Simulation summary

the Pt3Se2 (01-12) surface (R32, No. 155) was studied in r2SCAN, where its γ_surf equals 0.54 J m⁻².

Within r2SCAN, the pyrochlore Sm2Zr2O7 (211) surface is found to have a γ_surf of 1.78 J m⁻².

the FeB-type TiB (201) surface was studied in r2SCAN, where its γ_surf equals 3.28 J m⁻².

The (11-20) surface of Ba3BiN (P63/mmc) was studied in r2SCAN+rVV10, where its γ_surf equals 0.69 J m⁻².

Within r2SCAN, the ZrNb3 (010) surface (Immm, No. 71) is found to have a γ_surf of 1.93 J m⁻².

the Y6Pt2C (001) surface (C2/m, No. 12) was studied in r2SCAN (remark: perhaps lowered by a distortion), where its γ_surf equals 0.97 J m⁻².

the InPF6 (10-10) surface (R-3, No. 148) was studied in r2SCAN+rVV10, where its γ_surf equals 0.20 J m⁻².

the HfNbC2 (001) surface (I4_1/amd, No. 141) was studied in r2SCAN, where its γ_surf equals 1.67 J m⁻².

Within r2SCAN, the Cu2MnS3 (031) surface (Fdd2, No. 43) is found to have a γ_surf of 0.53 J m⁻².

the KAgSe (211) surface (P4/nmm, No. 129) was studied in r2SCAN+rVV10, where its γ_surf equals 0.49 J m⁻².

Within r2SCAN, the Na2Sn2Se5 (100) surface (Pbca, No. 61) is found to have a γ_surf of 0.21 J m⁻².

the Cs2HfTe3 (11-1) surface (C2/c, No. 15) was studied in r2SCAN, where its γ_surf equals 0.19 J m⁻².

the Al4SbAs3 (311) surface (P-43m, No. 215) was studied in r2SCAN+rVV10, where its γ_surf equals 1.09 J m⁻².

the CdBe3Se4 (11-20) surface (R3m, No. 160) was studied in r2SCAN, where its γ_surf equals 0.27 J m⁻².

the MgZn4S5 (11-21) surface (P3m1, No. 156) was studied in r2SCAN, where its γ_surf equals 0.58 J m⁻².

The (111) surface of LiTlCdSe3 (Cm) was studied in r2SCAN+rVV10, where its γ_surf equals 0.53 J m⁻².

Within LDA, the InGa2Te3 (20-1) surface (C2/m, No. 12) is found to have a γ_surf of 0.09 J m⁻².

Within r2SCAN, the Mn3Co4Ge (110) surface (I4/mmm, No. 139) is found to have a γ_surf of 2.16 J m⁻².

The (110) surface of Y4IrCd (F-43m) was studied in r2SCAN, where its γ_surf equals 1.21 J m⁻².

the SrAl2As2O7 (01-18) surface (R-3c, No. 167) was studied in r2SCAN, where its γ_surf equals 0.96 J m⁻².

the ScRuZn2 (112) surface (I4/mmm, No. 139) was studied in r2SCAN, where its γ_surf equals 1.62 J m⁻².

The (013) surface of CoNiSi (Pnma) was studied in r2SCAN, where its γ_surf equals 1.98 J m⁻².

the HgGa4As4Se (0001) surface (R3m, No. 160) was studied in r2SCAN+rVV10 (remark: may be polar), where its γ_surf equals 0.81 J m⁻².

Within r2SCAN, the (0001) surface of Ta2Ni3Ga (P63/mmc) is found to have a γ_surf of 2.27 J m⁻².

Within r2SCAN, the (10-14) surface of Ti4CuO2 (R-3m) is found to have a γ_surf of 1.77 J m⁻².

Within r2SCAN+rVV10, the Pd25Ge9 (2-1-11) surface (P-3, No. 147) is found to have a γ_surf of 1.74 J m⁻².

Within r2SCAN+U, the (001) surface of Sr2NiTeO6 (I4/m) (remark: may be polar) is found to have a γ_surf of 1.39 J m⁻².

The (021) surface of Sc3Fe (Cmcm) was studied in r2SCAN, where its γ_surf equals 1.31 J m⁻².

Within r2SCAN+rVV10, the Mo2SeS3 (10-15) surface (P3m1, No. 156) (remark: may be polar) is found to have a γ_surf of 1.19 J m⁻².

the Ca4Al2Si2O11 (20-1) surface (C2, No. 5) was studied in r2SCAN, where its γ_surf equals 0.98 J m⁻².

The (111) surface of MgGa2SnN4 (I-42m) was studied in r2SCAN (remark: may be polar), where its γ_surf equals 1.90 J m⁻².

Within r2SCAN, the LaMg6In6 (013) surface (Immm, No. 71) is found to have a γ_surf of 0.69 J m⁻².